GaN, pair made of Mn substituting for Ga and a vacancy on the Ga sublattice (MnGa–VGa), charge 0, spin 5/2, about Cs symmetry, nucleus: Mn with 4 N at 1.72 to 1.98 Å, part of the defect and with the most spin
functional: HSE06
remark: transition-metal guests' couplings missed their lab check; may be spin-contaminated; the orbital term is left out, and may be large
lowest-magnitude ⁵⁵Mn principal HFCC Aii: -14.4 MHz
⁵⁵Mn principal hyperfine coupling constant of intermediate magnitude: -44.9 MHz
⁵⁵Mn hyperfine matrix eigenvalue with the largest absolute value: -124 MHz
core-polarization contribution to the ⁵⁵Mn isotropic hyperfine constant: -156 MHz